Task: estimate the r2SCAN result for Mg3Si2 (P4/mbm).
Answer: interband ε2 (0.5 eV) 15, interband ε2 (0.75 eV) 20, interband ε2 (1 eV) 13, interband ε2 (1.25 eV) 18, interband ε2 (1.5 eV) 16 and interband ε2 (2 eV) 27

Q: What does r2SCAN give for the Mg-Sn-Bi compound Mg$_5$Sn$_4$Bi (P4/mmm)?
A: The interband ε2 (0.5 eV) is 69, the interband ε2 (0.75 eV) is 21, the interband ε2 (1 eV) is 9.5, the interband ε2 (1.25 eV) is 5.4, the interband ε2 (1.5 eV) is 3.9 and the interband ε2 (2 eV) is 13.

Task: estimate the r2SCAN result for the palladium platinum boride PdPt$_6$B$_3$ (P1).
Answer: interband ε2 (0.5 eV) 99, interband ε2 (0.75 eV) 62, interband ε2 (1 eV) 42, interband ε2 (1.25 eV) 33, interband ε2 (1.5 eV) 28 and interband ε2 (2 eV) 22

Q: What does r2SCAN give for the palladium lead silicide Pd$_5$PbSi (P4/mmm)?
A: The interband ε2 (3 eV) is 11 and the interband ε2 (5 eV) is 5.9.

Task: estimate the r2SCAN result for ThPtAl4Ge2 (R-3m).
Answer: interband ε2 (0.5 eV) 12, interband ε2 (0.75 eV) 21, interband ε2 (1 eV) 22, interband ε2 (1.25 eV) 20, interband ε2 (1.5 eV) 19 and interband ε2 (2 eV) 25

Q: What does r2SCAN give for the yttrium rhodium copper silicide Y$_2$Rh$_2$CuSi$_3$ (Amm2)?
A: The interband ε2 (3 eV) is 9.6 and the interband ε2 (5 eV) is 8.7.

Q: What does r2SCAN give for cubic Ba2PdTaO6 (Fm-3m, No. 225)?
A: The interband ε2 (0.5 eV) is 18, the interband ε2 (0.75 eV) is 9.8, the interband ε2 (1 eV) is 0.50, the interband ε2 (1.25 eV) is 0.13, the interband ε2 (1.5 eV) is 0.18 and the interband ε2 (2 eV) is 0.61.

Q: What does r2SCAN give for the rhodium niobium telluride RhNb$_3$Te$_6$ (P6$_3$22)?
A: The interband ε2 (0.5 eV) is 27, the interband ε2 (0.75 eV) is 22, the interband ε2 (1 eV) is 17, the interband ε2 (1.25 eV) is 20, the interband ε2 (1.5 eV) is 15 and the interband ε2 (2 eV) is 12.

Task: estimate the r2SCAN result for Lu1 O4 S5 U4 (I4/mmm).
Answer: interband ε2 (3 eV) 2.8 and interband ε2 (5 eV) 5.9

Task: estimate the r2SCAN result for Ta2RuSi2 (P4/mbm).
Answer: interband ε2 (3 eV) 25 and interband ε2 (5 eV) 12

Q: What does r2SCAN give for the Hf-Co-Al compound HfCoAl (P-62m)?
A: The interband ε2 (3 eV) is 17 and the interband ε2 (5 eV) is 8.5.

Q: What does r2SCAN give for the La-Au-Zn compound La$_2$Au$_3$Zn$_2$ (Cmcm)?
A: The interband ε2 (3 eV) is 8.5 and the interband ε2 (5 eV) is 7.7.

Q: What does r2SCAN give for the tantalum germanide Ta$_5$Ge (Cmmm)?
A: The interband ε2 (3 eV) is 16 and the interband ε2 (5 eV) is 16.

Task: estimate the r2SCAN result for the Ga-Al compound GaAl$_8$ (I4/mmm).
Answer: interband ε2 (3 eV) 7.1 and interband ε2 (5 eV) 1.3

Task: estimate the r2SCAN result for the strontium silver germanide Sr$_2$Ag$_2$Ge (C2/c).
Answer: interband ε2 (3 eV) 8.0 and interband ε2 (5 eV) 3.7

Q: What does r2SCAN give for UOs2Si2 (I4/mmm)?
A: The interband ε2 (0.5 eV) is 44, the interband ε2 (0.75 eV) is 30, the interband ε2 (1 eV) is 36, the interband ε2 (1.25 eV) is 25, the interband ε2 (1.5 eV) is 17 and the interband ε2 (2 eV) is 17.

Task: estimate the r2SCAN result for NbW (P4/nmm).
Answer: interband ε2 (3 eV) 21 and interband ε2 (5 eV) 24

Q: What does r2SCAN give for the La-Ag-In compound La$_2$Ag$_2$In$_3$ (Cmcm)?
A: The interband ε2 (0.5 eV) is 65, the interband ε2 (0.75 eV) is 34, the interband ε2 (1 eV) is 20, the interband ε2 (1.25 eV) is 20, the interband ε2 (1.5 eV) is 24 and the interband ε2 (2 eV) is 19.

Task: estimate the r2SCAN result for tetragonal LaTiNbIr2 (I-4m2, No. 119).
Answer: interband ε2 (0.5 eV) 43, interband ε2 (0.75 eV) 33, interband ε2 (1 eV) 25, interband ε2 (1.25 eV) 23, interband ε2 (1.5 eV) 24 and interband ε2 (2 eV) 24

Task: estimate the r2SCAN result for the calcium ruthenium iridium silicide Ca$_2$RuIr$_3$Si$_4$ (P-4m2).
Answer: interband ε2 (0.5 eV) 52, interband ε2 (0.75 eV) 39, interband ε2 (1 eV) 29, interband ε2 (1.25 eV) 25, interband ε2 (1.5 eV) 21 and interband ε2 (2 eV) 18

Task: estimate the r2SCAN result for the Hf-Ir-Al compound HfIr$_2$Al$_3$ (Pmc2$_1$).
Answer: interband ε2 (0.5 eV) 31, interband ε2 (0.75 eV) 25, interband ε2 (1 eV) 26, interband ε2 (1.25 eV) 22, interband ε2 (1.5 eV) 14 and interband ε2 (2 eV) 15

Task: estimate the r2SCAN result for the Mn-Pd-Ag compound MnPd$_2$Ag (I4/mmm).
Answer: interband ε2 (3 eV) 12 and interband ε2 (5 eV) 4.9

Q: What does r2SCAN give for the indium molybdenum selenide InMo$_3$Se$_3$ (P6$_3$/m)?
A: The interband ε2 (3 eV) is 16 and the interband ε2 (5 eV) is 15.

Q: What does r2SCAN give for TiV2Ir (F-43m)?
A: The interband ε2 (0.5 eV) is 62, the interband ε2 (0.75 eV) is 47, the interband ε2 (1 eV) is 39, the interband ε2 (1.25 eV) is 33, the interband ε2 (1.5 eV) is 36 and the interband ε2 (2 eV) is 33.

Q: What does r2SCAN give for orthorhombic TmPd2Si (Pnma, No. 62)?
A: The interband ε2 (3 eV) is 11 and the interband ε2 (5 eV) is 6.9.

Task: estimate the r2SCAN+rVV10 result for the strontium platinum bromide Sr$_2$PtBr (P2$_1$/m).
Answer: interband ε2 (0.5 eV) 19, interband ε2 (0.75 eV) 13, interband ε2 (1 eV) 9.0, interband ε2 (1.25 eV) 3.7, interband ε2 (1.5 eV) 3.3 and interband ε2 (2 eV) 6.6

Q: What does r2SCAN give for the Sc-Pd-Au compound Sc$_2$Pd$_5$Au$_5$ (C2/m)?
A: The interband ε2 (0.5 eV) is 62, the interband ε2 (0.75 eV) is 35, the interband ε2 (1 eV) is 28, the interband ε2 (1.25 eV) is 24, the interband ε2 (1.5 eV) is 24 and the interband ε2 (2 eV) is 23.

Task: estimate the r2SCAN result for the Rh-Pt-In compound RhPtIn$_2$ (P4/mmm).
Answer: interband ε2 (3 eV) 8.6 and interband ε2 (5 eV) 8.7

Q: What does r2SCAN give for the cobalt tin phosphide Co$_2$SnP (Pmmn)?
A: The interband ε2 (3 eV) is 15 and the interband ε2 (5 eV) is 13.

Task: estimate the r2SCAN result for the yttrium niobium boride YNb$_2$B$_6$ (P6/mmm).
Answer: interband ε2 (3 eV) 14 and interband ε2 (5 eV) 9.1

Q: What does r2SCAN give for the strontium magnesium copper silicide SrMgCu$_2$Si$_2$ (P-3m1)?
A: The interband ε2 (0.5 eV) is 39, the interband ε2 (0.75 eV) is 15, the interband ε2 (1 eV) is 11, the interband ε2 (1.25 eV) is 14, the interband ε2 (1.5 eV) is 11 and the interband ε2 (2 eV) is 7.7.

Q: What does r2SCAN give for the La-Mg-Al compound La$_4$MgAl$_2$ (R-3m)?
A: The interband ε2 (3 eV) is 12 and the interband ε2 (5 eV) is 4.2.